First-principles data

compound & space group & theory & remark & highest zone-center phonon [cm-1] \\
\hline
Ta$_{2}$S$_{3}$ & No. 11 & PET-OMAD-S (machine-learned potential) & without LO-TO splitting & 410 \\
LaAuZn2In & I-4m2 & SevenNet-l3i5 (machine-learned potential) & without LO-TO splitting & 202 \\
Bi$_{5}$Sn$_{2}$Sr$_{4}$ & No. 10 & MACE-MPA-0 (machine-learned potential) & without LO-TO splitting & 126 \\
CoMoTiHf & No. 216 & MACE-MPA-0 (machine-learned potential) & without LO-TO splitting & 208 \\
MgYPd2 & P4/mmm & DFT-PBEsol & without LO-TO splitting & 280 \\
GaZn$_{2}$Sc$_{3}$ & No. 164 & DFT-PBEsol & without LO-TO splitting & 239 \\
Cu$_{5}$Ag & No. 123 & DFT-PBEsol & without LO-TO splitting & 250 \\
Au$_{2}$PtMg$_{3}$ & No. 123 & DFT-PBEsol & without LO-TO splitting & 298 \\
Al$_{2}$InAs$_{3}$ & No. 9 & PET-OMat-S (machine-learned potential) & without LO-TO splitting & 344 \\
Ni2As & Fm-3m & DFT-PBEsol & without LO-TO splitting & 270 \\
TaCo4Al3 & I4/mmm & PET-OMat-S (machine-learned potential) & without LO-TO splitting & 362 \\
Ni$_{6}$PdFe$_{2}$ & No. 12 & DFT-PBEsol & without LO-TO splitting & 275 \\